Calculated properties

We ran B3LYP-D4/C-PCM with no outer waters on [Fe(C2H5O7P2)(H2O)4]⁻ dissolved in water (octahedral, quintet, ligand bound by 2 phosphoryl O, protonated at alcohol O and phosphoryl O; ligand, in any protonation state: 1-hydroxyethane-1,1-diphosphonate) and found that its shortest bond length from Fe to the ligand's phosphoryl O is 2.027 Å, its longest bond length from Fe to the ligand's phosphoryl O is 2.169 Å, its shortest bond length from Fe to water is 2.179 Å and its longest bond length from Fe to water is 2.229 Å.